DFT results

RPBE predicts that Cu diffusion along the coherent interface of Al(111) with Ti-terminated TiN(111) (matched at 1:1 surface cells, rotated by 0°, TiN strained by -5.6% and -5.6%) (remark: the same calculation in r2SCAN missed its lab check; an idealized interface) has an energy of the substitutional Cu above the most stable state of Cu there of 0.00 eV and an energy of the pair of substitutional Cu and a vacancy on Al sites above the most stable state of Cu there of 0.67 eV.
RPBE gives Cu migration along the Σ5 (310)[001] symmetric tilt grain boundary in fcc Al (remark: the same calculation in r2SCAN missed its lab check) an energy of the substitutional Cu above the most stable state of Cu there of 0.10 eV, an energy of the pair of substitutional Cu and a vacancy on Al sites above the most stable state of Cu there of 0.46 eV and an energy of the Cu interstitial or interstitialcy above the most stable state of Cu there of 0.00 eV.